Calculated properties

| Compound | Space group | System | Method | Q_Bader(Sc), site nearest the fault plane [e] | Nearest-neighbour distance of Sc at the site closest to the fault plane [Å] | Q_Bader(Sc), far from the fault [e] | Nearest-neighbor distance of Sc far from the fault [Å] |
|---|---|---|---|---|---|---|---|
| silicon carbide | P6_3mc | substitutional Sc on the Si site at the (4,2) single Shockley stacking fault on the (0001) plane, 6H polytype, Zhdanov symbol read towards the Si-terminated face, charge state q = -1 | r2SCAN | 1.73 | 2.101 | 1.75 | 2.106 |